DFT results

SrLaAlS4 (P21/m)
functional: r2SCAN meta-GGA
energy separation between the two highest valence bands: 0.32 eV

orthorhombic Bi1 O10 Ta1 W2 (Amm2)
functional: r2SCAN meta-GGA
energy separation between the two highest valence bands: 0.98 eV

CsIn2AcBr6 (R3)
functional: r2SCAN+rVV10
energy separation between the two highest valence bands: 0.38 eV

tetragonal In3 Ru1 (P42/mnm)
functional: r2SCAN meta-GGA
energy separation between the two highest valence bands: 0.00 eV